Crystal, Space group, System, Theory, Remark, Result, experiment
Ru3O, P-31c, -, PBE, -, density of states within about 0.4 eV of the Fermi level 0.780 states/eV per atom, -
monoclinic PdRuNi2Ge2Si2, #6, external pressure of 20 GPa, PBE, -, computed band gap 0.00 eV, -
tetragonal MoGeSi, #107, (001) in-plane biaxial strain of +1.5%, PET-OMat-S (machine-learned potential), -, volume 14.8 Å³ per atom, -
In2AlGaP4, Pm, -, HSE06@PBE, -, computed band gap 1.67 eV, "Al0.25Ga0.25In0.5P (alloy, F-43m): band gap = 2.25 eV (disordered alloy, at direct-indirect crossover composition)"
LaBi2FeO6, R3, at 20 GPa, PBE0, -, computed band gap 3.92 eV, -
HfZrCN, P3m1, -, PBEsol, -, elastic constant C13 110.3 GPa; elastic constant C33 552.3 GPa; elastic constant C44 130.8 GPa; Poisson's ratio (Hill average) 0.240; longitudinal speed of sound in a polycrystal 6.747 km/s; transverse speed of sound in a polycrystal 3.947 km/s, -
HfO2, P42/nmc, -, PBE+U, doubtful, hole mass (harmonic mean over directions) 1.232 m_e, -
monoclinic Al4PAs2Sb, #6, "(010)-plane biaxial strain: -2.25%, cell clamped out of plane", PET-OMAD-S (machine-learned potential), without LO-TO splitting, highest zone-center phonon 438 cm⁻¹, -
VCr2Sn, Fm-3m, -, PBEsol, doubtful, elastic Debye temperature 437.3 K, -
cubic Be2Cr, #227, external pressure of 9 GPa, RPBE, -, computed band gap 0.00 eV, -
rhombohedral Ge2SSe, #166, -, PBEsol, -, volume 20.2 Å³ per atom, -
tetragonal magnesium metagermanate, #140, -, PBE, -, formation energy -1.85 eV per atom, MgGeO3 (phase not stated): formation enthalpy = -1208.3 kJ/mol (298 K)
trigonal InGaNAs, #156, uniaxially strained by +3.6% along [1-100], WC, -, density of states at the Fermi level 0.356 states/eV per atom, -
cubic Laves phase HfZn2, -, -, LDA+SOC, -, density of states within about 0.2 eV of the Fermi level 1.158 states/eV per atom, -
orthorhombic TiTaMo, #74, +5.4% [100]/[001] shear strain, PET-OMat-S (machine-learned potential), -, energy relative to the unstrained cell 8.781 meV/atom; shear stress 3.138 GPa, -
hexagonal Y2VAs2O2, #187, external pressure of 2.5 GPa, HSE06, -, magnetic moment 0.43 μB per atom, -
rhombohedral zinc tin nitride, #160, -, SevenNet-0+D3(BJ) (machine-learned potential), -, formation energy -0.01 eV per atom, -
rhombohedral Lu2AsBi, #166, constrained to the Lu2PBi lattice, PBE+D3, -, computed band gap 0.00 eV, -
cubic In4SbAs3, #215, -, PET-MAD-S 1.6 (machine-learned potential), -, bulk modulus 52 GPa, -
9R-BaGeO3, R-3m, -, PBEsol, -, density 6.611 g/cm³; mean distance to the nearest neighbour 2.094 Å; lattice constant a 5.657 Å; lattice constant c 21.04 Å; shortest distance from Ba to another atom 2.828 Å, BaGeO3 (hexagonal): density = 4.73 g/cm³
orthorhombic germanium difluoride, #19, uniaxially strained by +3% along [001], HSE06@PBE, -, computed band gap 5.17 eV, -
NiSi, P63/mmc, started as NiAs type, PBE, -, density 5.602 g/cm³; mean distance to the nearest neighbour 2.358 Å; lattice constant a 3.514 Å; lattice constant c 4.811 Å; shortest distance from Ni to another atom 2.358 Å, "NiSi (B31 (MnP type), Pnma): density = 5.86 g/cm³"
TaP, P63/mmc, at 2.5 GPa, PBEsol, -, volume 15.3 Å³ per atom, -
tetragonal CaLa2Te4, #122, -, r2SCAN, doubtful, hole mass (harmonic mean over directions) 0.449 m_e, -
hexagonal LiMgC12, #191, -, PBE, -, lattice constant a 4.352 Å; lattice constant c 7.492 Å; density 2.369 g/cm³; mean distance to the nearest neighbour 1.574 Å, -
orthorhombic Sr2CaRu3O9, #65, -, PBEsol, -, magnetic moment 0.26 μB per atom, -
monoclinic HZO, #7, (001) in-plane biaxial strain of -2.4%, vdW-DF, -, "energy relative to the unstrained cell 17.27 meV/atom; mean in-plane stress, positive in tension -9.712 GPa", -
NaLiMn2S4, Pmm2, -, PBE, not the ground state, magnetic moment 0.99 μB per atom, -
PbMgSe2, P3m1, at 2 GPa, r2SCAN, -, volume 30.5 Å³ per atom, -
tetragonal SrCaHf2O6, #123, -, PBEsol, -, formation energy -3.31 eV per atom, -
SnGeO4, F-43m, -, PBE, -, computed smallest direct gap 1.761 eV, -
VSSe, P3m1, -2% biaxial strain in the (0001) plane, PBE+D3(BJ), -, volume 17.3 Å³ per atom, -